First-principles data

Q: What does DD-PBE0 on HSE06 geometries give for Zn incorporated on the Sn sublattice next to Ta incorporated on the Sn sublattice in rutile tin dioxide in No. 136 (charge +1, spin 1, about C1 symmetry, nucleus: Sn with 6 O at 2.02 to 2.19 Å, 4.93 Å from the atom with the most spin) (remark: the isotropic part lacks core polarization)?
A: The isotropic ¹¹⁹Sn hyperfine coupling a is 69.4 MHz and the axial ¹¹⁹Sn hyperfine coupling b (A∥ = a + 2b) is 3.03 MHz.